Calculated properties

Calculations on a Mo atom (in Cl2MoO2; bonded to 2 O and 2 Cl, and to Br of the surface) of reacted MoO2Cl2 (turned into BrCl2MoO2 (with Br from the slab, on Si)) on dimerized Si(100) (2×1) with a monolayer of Br, one on each dimer atom (coverage = 0.85/nm2) with PBEsol ΔSCF on r2SCAN+rVV10 geometries (remark: its lab check passed, but had no case like this; its calibration, in a metal, may not carry over; other products may be lower; less sure, as electrons probably drifted into a level that the hole pulls down; functionals disagree widely; less sure for a transition metal in a compound) yield a Mo 3d5/2 binding energy (referenced to the vacuum level of the adsorbate-free surface, calibrated to one measured line) of 236.19 eV.
Calculations on a surface Mo atom (bonded to 10 Mo, and to Cl and W of the adsorbate; 0.1 Å above the adsorbate-free surface's top heavy atom) beside intact adsorbed WOCl4 on bare Mo(110) (coverage 0.89 per nm²) with PBEsol ΔSCF on r2SCAN+rVV10 geometries (remark: its lab check passed, but had no case like this; partly dissociated, with a bond stretched by over 18%; at best metastable, as a reacted form is lower) yield a Mo 3d5/2 core-level binding energy (CLBE, Fermi-level reference, aligned to one measured peak) of 227.69 eV and a ΔBE(Mo 3d5/2) vs. the substrate peak of -0.21 eV.
Calculations on a Mo atom (bonded to 1 H at 1.85 Å and 10 Mo at 2.60 to 3.18 Å; bonded to the added H; in the electrode's outer plane) at H on O's site (1.8 Å into the monoclinic HfO2(010) from the electrode's outer plane) in a stack of Mo(110)/m-HfO₂(010)/Mo(110) MIM structure with 5.6 added oxygen atoms per nm² with PBEsol ΔSCF on r2SCAN geometries (remark: atoms' shifts narrowly missed their lab check; one small model of the interface) yield a Mo 3d5/2 core-electron binding energy (CEBE) from the Fermi level, with one-line calibration to experiment of 227.85 eV, a Mo 3d binding energy shift with respect to the average peak position within the electrode without the defect of -0.33 eV, a Mo 3d initial-state shift with respect to the average binding energy in the electrode interior of the defect-free stack of -0.24 eV and a ΔEB(Mo 3d), final-state component, with zero at the mean line inside the electrode of the defect-free stack of -0.09 eV.
With RPBE ΔSCF on r2SCAN+rVV10 geometries, we obtain for a Mo atom (in F5Mo; bonded to 5 F, and to Cu of the surface) of the adsorbed product of the step MoF6 → MoF5* + F* on bare Cu(111) (coverage 1.14 per nm²) (remark: its lab check passed, but had no case like this; may be in another magnetic state; its calibration, in a metal, may not carry over; the product may have lower forms; less sure for a transition metal in a compound) a Mo 3d5/2 core-level binding energy (CLBE, Fermi-level reference, aligned to one measured peak) of 229.13 eV.
With PBEsol ΔSCF on r2SCAN geometries, we obtain for a Mo atom (bonded to 1 O at 2.13 Å, 1 B at 2.17 Å and 8 Mo at 2.46 to 3.01 Å; bonded to the added B; 0.3 Å into the electrode from the electrode's outer plane) at interstitial B (1.2 Å outside the electrode's outer plane) in a stack of amorphous Al2O3 between Mo(110) electrodes with 6.2 more O per nm² (remark: atoms' shifts narrowly missed their lab check; one small model of the interface; the stack has a lower, rebuilt form; includes a wider rearrangement of the stack; atoms move off their sites) a Mo 3d5/2 core-electron binding energy (CEBE) from the Fermi level, with one-line calibration to experiment of 227.78 eV, a Mo 3d binding energy shift with respect to the average peak position within the electrode without the defect of -0.35 eV, a Mo 3d initial-state shift with respect to the average binding energy in the electrode interior of the defect-free stack of -0.27 eV and a ΔEB(Mo 3d), final-state component, with zero at the mean line inside the electrode of the defect-free stack of -0.08 eV.
With PBEsol ΔSCF on r2SCAN+rVV10 geometries, we obtain for a Mo atom (bonded to 2 O and 2 Cl, and to Pd of the surface) of intact adsorbed MoO2Cl2 on clean Pd(111) (coverage = 0.95/nm2) (remark: its lab check passed, but had no case like this; its calibration, in a metal, may not carry over; at best metastable, as a reacted form is lower; less sure for a transition metal in a compound) a Mo 3d5/2 core-level binding energy (CLBE, Fermi-level reference, aligned to one measured peak) of 229.65 eV.